First-principles data

At the GGA-PBE level, tetragonal EuRe4B4 (P4_2/n) shows a theoretical band gap of 0.0 eV.

According to r²SCAN, cubic Mg6RuO8 (Fm-3m) has a max. atomic moment of 1.15 μB and a magnetization of 0.00 T.